Simulation summary

DFT (r2SCAN) run on CsCl-type YCu finished: magnetization M = 0.00 μ_B/atom
r2SCAN+rVV10 run on Cu₄(SO₄)Se (space group P2₁3, #198) finished: magnetization M = 0.00 μ_B/atom
DFT (r2SCAN) run on InTa₃N₆ (space group C2/m, #12), non-spin-polarized finished: ρ_calc = 9.24 g/cm³, cohesive energy (E_coh) = 6.45 eV atom⁻¹
r2SCAN+U run on AlVO₂(BO₃) (space group Cmc2₁, #36) finished: heat of formation = -2.69 eV atom⁻¹
DFT (r2SCAN) run on Mn₄Co₄Ni (space group P-3m1, #164) finished: V/N = 12.3 Å³ per atom
r2SCAN+rVV10 run on Bi₂InTe₃ (space group R-3m, #166) finished: magnetization M = 0.00 μ_B/atom
r2SCAN+rVV10 run on Ag₄CoS₃ (space group P2₁/c, #14) finished: V/N = 17.9 Å³ per atom
derived from VASP (r2SCAN) and from the RPA on formation and cohesion (on r2SCAN's orbitals) run on NiScF₇ (space group Imma, #74) finished: abs(ΔE_f(RPA) − ΔE_f(DFT)) = 0.21 eV atom⁻¹
a learned potential, on a structure that the potential relaxed and DFT didn't run on Mg₂AuAl₃ (space group P6₃/mmc, #194) finished: volume after relaxation with a machine-learning interatomic potential instead of DFT = 17.65 Å³ per atom, MLIP formation energy (MLIP-relaxed structure, no DFT relaxation) = -0.240 eV atom⁻¹, MLIP energy above competing phases (MLIP-relaxed structure, no DFT relaxation) = 25 meV/atom
RPBE run on Ta₂VC₂ (space group R-3m, #166), compare: mixture finished: volume calculated with the RPBE functional = 12.19 Å³ per atom, formation energy computed using the RPBE functional = -0.507 eV atom⁻¹
DFT (r2SCAN) run on LiCu3Ni2Ge2S8 (space group P2) finished: ρ_calc = 4.08 g/cm³, cohesive energy (E_coh) = 3.90 eV atom⁻¹
DFT (r2SCAN) run on Ba₂Ti₂O₅ (space group P4/mmm, #123) finished: V/N = 14.4 Å³ per atom